{"formula": "ordered W0.25Mo0.75C", "sg": "No. 187", "case": "oxygen incorporated on the carbon sublattice (O_C) (next to 6 Mo), sublattice concentration 1/12", "xc": "DFT-PBEsol", "density of states within about 0.4 eV of the Fermi level [states/eV per atom]": 0.169}
{"formula": "VSiC2", "sg": "No. 156", "case": "(11-20) surface plane, 4.7 Å thick film", "xc": "DFT-r2SCAN", "density of states within about 0.2 eV of the Fermi level [states/eV per atom]": 0.368}
{"formula": "YCo2Ni2B", "sg": "No. 21", "xc": "DFT-PBEsol", "formation energy [eV per atom]": -0.41}
{"formula": "TaWSe4", "sg": "No. 187", "case": "niobium incorporated on the tantalum sublattice (Nb_Ta), sublattice concentration 1/4", "xc": "r2SCAN+rVV10", "remark": "doubtful: it includes the strain energy of another functional's geometry", "substitution energy [eV]": -0.13}